DFT results

crystal  space group  functional  lowest plasmon energy for the most conductive or the average polarisation [eV]
Ir6GeP2  P-3m1  r²SCAN, for the best-conducting or the mean polarisation  22.94